Compound  Symmetry  Case  Functional  Remark  Result
SiH2(NEt2)2 adsorbed on hydroxylated β-Ga2O3(010), with 5.8 terminal OH and 5.8 bridging OH per nm²  -  molecular adsorption, coverage 0.49 nm⁻²  r2SCAN+rVV10  at best metastable, as a reacted form is lower in r2SCAN+rVV10  shortest H(adsorbate)-Ga(surface) bond length 2.22 Å; length of the shortest O-H···N H-bond, measured from the surface H atom to the acceptor 2.05 Å; largest Δd(Si-H) on adsorption 0.027 Å; largest Δd(C-N) on adsorption 0.017 Å; largest Δd(Si-N) on adsorption -0.014 Å
AlGaSb₂  P4̄m2  palladium incorporated on the gallium sublattice (PdGa), ordered alloy  HSE06  -  closest palladium–antimony distance, charge state 0 2.59 Å; Δr(Pd) from the lattice site, q = 0 0.11 Å; closest palladium–antimony distance, charge state -1 2.58 Å; Δr(Pd) from the lattice site, q = -1 0.03 Å; closest palladium–antimony distance, charge state -2 2.59 Å; Δr(Pd) from the lattice site, q = -2 0.04 Å
low-density a-InGaZnO₄ model with ρ = 4.75 g·cm⁻³  -  O atom (bonded to 1 In and 2 Ga; 2.35 Å from the defect) at an O vacancy holding one H (charge -1; as H on metal; the missing O was bonded to 2 In, 1 Ga and 1 Zn; nearest metals In at 1.7 Å, Ga at 2.0 Å, In at 2.4 Å, Zn at 2.7 Å and Zn at 3.4 Å)  LAK on r2SCAN geometries  such values missed their lab check; a learned potential made the glass; it may ionize in a larger cell; metals trap two of the electrons, and in HSE06 such forms are almost never as stable as charge +1  oxygen-17 quadrupolar coupling C_Q -5.47 MHz
Si  -  pair made of a substitutional gold dopant and a substitutional sulfur dopant (AuSi–SSi), charge 0, spin 1/2, about Cs symmetry, nucleus: S with 3 Si at 2.31 Å and 1 Au at 2.77 Å, part of the defect, 2.77 Å from the atom with the most spin  PBEsol on HSE06 geometries  -  ³³S nuclear quadrupole coupling constant 19.6 MHz; spin density integrated over the atom's Voronoi cell 0.013 electrons
alpha-Al₂O₃  R3̄c  pair made of lanthanum incorporated on the aluminum sublattice and interstitial oxygen (La_Al–Oᵢ), global-minimum configuration found for each charge state  HSE06  the supercell may bias an open shell's anisotropy; not checked against measurements  rate of change of the formation energy with equibiaxial tensile strain in (001), charge +1, Fermi level at the top of the valence band -757 meV/%; dE_f/dε for uniaxial stress ∥ [100] (ε > 0 in tension, q = +1, EF = E_VBM, min. over orientations) -304 meV/%; max. dE_f/dε over orientations (uniaxial stress ∥ [100], tensile ε > 0, q = +1, EF = E_VBM) -209 meV/%
an O dangling bond (backed by one Si) with added H near the interface of amorphous SiO2 on monolayer MoS2  -  0.5 Å into the amorphous SiO2 from interface 1  r2SCAN+rVV10  one site in one model; this method missed its lab check  O-H bond distance, charge state 0 0.963 Å; harmonic ν(O-H) at charge state 0 3792 cm⁻¹; fundamental O-H stretch frequency (anharmonic), charge state 0 3616 cm⁻¹; harmonic ν̃(O–D) for defect charge 0 2761 cm⁻¹; anharmonic O-D stretch wavenumber at charge state 0 2667 cm⁻¹
normal Al–O bond near the Al₂SiO₅/GaN interface on the (0001) face  -  1.4 Å into the amorphous Al2SiO5 from interface 1, the Ga face, (0001), of GaN against Al2SiO5, total charge 0, reaction: among the atoms of Al-O + HF, a step that breaks O-H, O-Al, O-Al, Al-F, Al-O and Al-F and forms O-H, Al-O, Al-F and Al-O  HISS  one path at one site in one model; an end point may not be fully relaxed; the path dips below its end; not checked against measurements  reaction energy (negative = exothermic) 0.51 eV
SnS-type SnSe monolayer  -  at -2% strain along the zigzag axis with the other axis held, in a form that is relaxed from a start with the two planes slid opposite ways, and the metals close together between the chalcogens, on the polar form's lattice  LDA  not checked against measurements; it has no polar well  total energy with respect to the polar structure 302.04 meV per 4-atom cell